DFT results

[DD-PBE0 on HSE06 geometries] monoclinic ZrO2 (space group P21/c), Cl on O's site next to F on O's site, charge -1, spin 1/2, on the O site with 3 Zr at a mean 2.09 Å and the O site with 3 Zr at a mean 2.09 Å, about C1 symmetry, nucleus: Zr with 7 O at 2.06 to 2.29 Å, 3.26 Å from the atom with the most spin (remark: not checked against measurements; this charge is never the stable one): quadrupole coupling eQVzz/h of ⁹¹Zr = -20.6 MHz